{"formula": "indium gallium oxide (amorphous, 2 In per 1 Ga)", "case": "O atom (bonded to 1 In and 2 Ga; 1.53 Å from the defect) at an O vacancy holding one H (charge +1; as H on metal; the missing O was bonded to 1 In and 2 Ga; nearest metals Ga at 2.1 Å, Ga at 2.5 Å, In at 3.1 Å, Ga at 3.2 Å and Ga at 3.6 Å)", "xc": "HSE06 on r²SCAN geometries", "remark": "such values missed their lab check; a learned potential made the glass; the sign means little, as η is near 1", "quadrupole coupling C_Q of ¹⁷O [MHz]": -5.18}
{"formula": "amorphous mixed oxide of indium, gallium and zinc in the atomic proportions 10:1:1", "case": "O atom (bonded to 3 In and 1 Zn; 3.64 Å from the defect) at interstitial H (charge +1; as a hydroxyl; nearest metals In at 2.5 Å, In at 2.7 Å, Zn at 2.7 Å, In at 2.9 Å and In at 3.1 Å)", "xc": "HSE06 on r²SCAN geometries", "remark": "such values missed their lab check; a learned potential made the glass", "quadrupole coupling C_Q of ¹⁷O [MHz]": -3.26}